DFT results

The metal with the most spin at an O vacancy holding one H (charge 0; with one electron trapped on metals) in InGaZnO4 (amorphous, quench rate = 3 K/ps) was studied in r²SCAN (remark: not checked against measurements; a learned potential made the glass; this method's Ga and In couplings were 30 to 70% too small in two measured radicals; the isotropic part lacks core polarization; such forms are almost never the stable ones; most sites may ionize in a larger cell; some sites have a separate and much higher structure than the next lower charge's), where its average ⁶⁹Ga A_iso over 7 sites where that is Ga equals 1847 MHz, its isotropic ⁶⁹Ga hyperfine coupling, lowest of 7 sites where that is Ga equals 1235 MHz, its isotropic ⁶⁹Ga hyperfine coupling, highest of 7 sites where that is Ga equals 3831 MHz and its 1σ scatter of the ⁶⁹Ga Fermi contact term A_iso across 7 sites where that is Ga equals 913 MHz. Within PBE0-D3(BJ)//ωB97X-D3(BJ), the product complex of the gas-phase protolysis YCp3 + HCl → YCp2Cl + CpH (singlet) (remark: not checked against measurements) is found to have a H_rel (298 K, separated reactants as zero) of -106.5 kJ/mol. Within r²SCAN+rVV10 on rescaled rev-vdW-DF2 geometries, Cu at one Ti site 0.2 Å deep in the TiN(100) slab (remark: the same calculation in rev-vdW-DF2 missed its lab check on pure metals) is found to have a ΔE_sub (Cu from Cu(s), Ti to Ti(s)) of 4.25 eV and an energy of the impurity at this site relative to the same kind of site 4.2 Å deep (negative means more stable here) of -0.37 eV. monatomic carbon adsorbed on the (111) facet of Al3Sc terminated by both Al and Sc after uptake of 13.8 nitrogen adatoms per square nanometer (1.16 nm² cell) was studied in optB88-vdW//rev-vdW-DF2 (remark: the same calculation in rev-vdW-DF2 missed its lab check on clean surfaces; the surface itself rearranges; the layer rearranges into a higher form than its reference, and a lower one may exist; an adsorbed atom has sunk below the surface; an adsorbed state may be short-lived; the layer has a lower arrangement that the search missed; the layer is metastable; the clean surface was searched harder than the layer), where its coverage-induced change in adsorption energy from the clean surface (positive if weaker) equals 1.32 eV. Within r²SCAN+rVV10, one Nb atom on a substrate-free 1T-SnS2 single layer with an isolated S vacancy in the upper atomic plane of S (where it lands from below) (remark: this method missed its lab check) is found to have a z − z_mid, with z_mid the mid-plane of the sheet of -2.20 Å. Within r²SCAN+rVV10, the band of the skeletal bend at Mo bonded to Cl and four O (mixed with the skeletal bend at Ga bonded to Cl and three O; one mode per cell) at the reacting site after the step MoO2Cl2 → MoO2Cl* + Cl* on bare beta-Ga2O3 (010) (1.4 nm² cell) (remark: other bonds also changed, which the equation doesn't show; the product may have lower forms; less sure, as it couples to atoms that were held) is found to have a contribution of the assigned motion to the band of 21 %. niobium phosphide (I4_1md) (NbAs-type structure, in tension along [001], other stresses relaxed) was studied in PBEsol (remark: not checked against measurements), where its ε_eng at peak tensile stress equals 35 %. Within harmonic transition-state theory on optB88-vdW//rev-vdW-DF2, the surface reaction CC(O)O_ads → CO2_ads + C_ads over Pt(111) (remark: the same calculation in rev-vdW-DF2 missed its lab check on barriers) is found to have a log10 k_fwd (s⁻¹) at 200 °C of 10.2, a log10 k_fwd (s⁻¹) at 300 °C of 10.9, a log10 k_fwd (s⁻¹) at 400 °C of 11.5 and a log10 of the reverse reaction rate per site in s⁻¹ at unit coverages and 300 °C of 2.4. the dissociation of adsorbed NH3 into adsorbed NH2 and H on C2H5-precovered Ru(0001) (3.9 C2H5 per nm²) (1.02 nm² cell) was studied in RPBE//rev-vdW-DF2 (remark: not checked against measurements), where its ΔE of reaction with adsorbates at infinite separation equals -0.32 eV. A S dopant on a P site (S_P) in zinc-blende indium phosphide (in its lowest form at each charge) was studied in HSE06, where its change in defect formation energy at -1.5% volumetric strain under hydrostatic deformation, charge state +1, Fermi level at the VBM equals 17 meV, its change in defect formation energy at +1.5% volumetric strain under hydrostatic deformation, charge state +1, Fermi level at the VBM equals -17 meV, its strain-induced shift in formation energy under -2% in-plane biaxial strain on (001), q = +1, EF = E_VBM equals 90 meV, its strain-induced shift in formation energy under +2% in-plane biaxial strain on (001), q = +1, EF = E_VBM equals 100 meV, its change in defect formation energy at -1% strain under uniaxial stress along [110], charge state +1, Fermi level at the VBM equals 56 meV and its change in defect formation energy at +1% strain under uniaxial stress along [110], charge state +1, Fermi level at the VBM equals 26 meV. the reaction Al(CH3CH(CH2)CH3)3I* + Cu* → Al(CH3CH(CH2)CH3)2I* + Cu(CH3CH(CH2)CH3)* on Al/Cu-terminated η2-CuAl(001) (axes b < c < a) was studied in harmonic transition-state theory on r²SCAN+rVV10//rev-vdW-DF2 (remark: the same calculation in rev-vdW-DF2 missed its lab check on barriers; DFT didn't follow the whole path), where its log10 of the forward rate constant in s⁻¹ at 200 °C, per site at unit coverages equals 8.8, its log10 of the forward rate constant in s⁻¹ at 300 °C, per site at unit coverages equals 9.5, its log10 of the forward rate constant in s⁻¹ at 400 °C, per site at unit coverages equals 9.9 and its log10 of the reverse reaction rate per site in s⁻¹ at unit coverages and 300 °C equals -1.0. Within transition-state theory on PBE0-D3(BJ) on r²SCAN+rVV10 geometries, one H2 molecule in a-Y2Si2O7 (remark: not checked against measurements; a learned potential made the glass; uncertain by an order of magnitude or more; a real film may be far more permeable; in some cells a lower path may be missing) is found to have a median log10 gas permeability over 5 cells (mol·m⁻¹·s⁻¹·Pa⁻¹, dilute limit, 25 °C) of -37.4, a median log10 gas permeability over 5 cells (mol·m⁻¹·s⁻¹·Pa⁻¹, dilute limit, 200 °C) of -28.7, a median log10 gas permeability over 5 cells (mol·m⁻¹·s⁻¹·Pa⁻¹, dilute limit, 400 °C) of -24.1 and a median log10 gas permeability over 5 cells (mol·m⁻¹·s⁻¹·Pa⁻¹, dilute limit, 900 °C) of -19.4. Within HSE06 at r²SCAN's lattice, Li at an interstitial site (Li_i) in hexagonal gallium nitride (charge +1, C3v symmetry, local vibrational mode: the highest of 2, 2-fold degenerate, in a phonon gap) (remark: its lab check passed, but had no case like this) is found to have a harmonic frequency of 516 cm⁻¹. Hf_Si at the 30° Shockley partial in silicon (Fd-3m) (Burgers vector 1/6⟨112⟩, line along ⟨110⟩, glide plane (111), core structure: glide set, with its core atoms paired along the line, one defect per 15.4 Å of line) was studied in r²SCAN, where its nearest-neighbor distance of Hf in bulk, q = 0 equals 2.58 Å, its Löwdin atomic charge on Hf in the bulk (q = 0) equals 0.87 e and its relaxation volume Ω_rel in the bulk for charge state 0 equals 14.7 Å^3. Within r²SCAN, C_O-H complex near the a-Al2O3/a-InGaZnO4 interface (6.9 Å into the amorphous InGaZnO4 from interface 1) (remark: one site in one model; includes a wider rearrangement of the stack; an unsure charge correction; the passivant doesn't stay bonded at the defect; its depth differs with its charge; not checked against measurements) is found to have an energy to release H to an interstitial site 4.7 Å into amorphous InGaZnO4, Fermi level at the VBM of amorphous InGaZnO4 of -0.20 eV, a binding energy relative to interstitial H 4.7 Å into amorphous InGaZnO4, bound positive, midgap Fermi level of amorphous InGaZnO4 of -0.20 eV and a binding energy versus interstitial H 4.7 Å into amorphous InGaZnO4, positive if bound, n-type limit with EF at the a-InGaZnO4 CBM of -0.20 eV. An O atom (in C10H28GeO2SbSi2; bonded to C and Ge; accepting an H bond from O; one of 2 alike) of the adsorbed product of the step O-Ge(OEt)3* + Sb(SiMe3)3 → O-Ge(OEt)2(Sb(SiMe3)2)* + SiMe3(OEt) (earlier: Ge(OEt)4 binds at O-H and loses OEt as EtOH) on α-cristobalite SiO2(101) with 4.9 single silanols per nm² (coverage 0.61 per nm²) was studied in r²SCAN+rVV10 (remark: the product may have lower forms), where its bond length d(O-C) equals 1.44 Å, its bond length d(O-Ge) equals 1.80 Å, its H···A distance as acceptor A in O–H···A equals 1.78 Å and its z coordinate relative to the highest non-hydrogen atom of the slab without adsorbate equals 1.9 Å.